DFT results

| formula | system | functional | remark | result |
|---|---|---|---|---|
| clean Si(001)-2×1 at an in-plane strain of −3.0% | reaction SiH3CH3(g) → SiH2CH3* + H* (dissociative adsorption) at the two atoms of one dimer (bare Si and bare Si), periodic surface cell, 2.22 nm² | transition-state theory on HSE06-D3(BJ)//r²SCAN+rVV10 | r2SCAN+rVV10 missed its lab check on barriers | log10 of the reaction rate per free site in s⁻¹ from the gas at 1 Torr and 400 °C 4.0; log10 of the reaction rate per free site in s⁻¹ from the gas at 1 Torr and 600 °C 3.6; log10 of the reaction rate per free site in s⁻¹ from the gas at 1 Torr and 800 °C 3.4; log10 of the reaction rate per free site in s⁻¹ from the gas at 1 Torr and 1000 °C 3.3; log10 of the rate coefficient in s⁻¹ for crossing the barrier out of the adsorbed state at 400 °C 9.7; log10 of the rate coefficient in s⁻¹ for crossing the barrier out of the adsorbed state at 600 °C 10.3 |
| a-SiO₂ surface at a coverage of 4.1 F nm⁻² | etch step (*O)SiF3 + HCl(g) → *OH + SiClF3(g) (HCl breaking the last Si-O back bond; once the site has reacted with 1 HF), surface Si with pre-reaction bonds to F of 1.56, 1.57 and 1.57 Å and to O of 1.61 Å, of which the 1.61 Å one breaks, lateral cell area 1.45 nm² | transition-state theory on rev-vdW-DF2//r²SCAN+rVV10 | r2SCAN+rVV10 missed its lab check on barriers; one patch of a glass that a learned potential made; one site of one small amorphous model; the surface is metastable, as it has a lower form | log10 of the reaction rate per free site in s⁻¹ from the gas phase at 1 Torr and 25 °C -15.6; log10 of the reaction rate per free site in s⁻¹ from the gas phase at 1 Torr and 250 °C -7.9; log10 of the reaction rate per free site in s⁻¹ from the gas phase at 1 Torr and 600 °C -3.7; common logarithm of the rate coefficient in s⁻¹ for crossing the barrier from the adsorbed state at 25 °C -8.7 |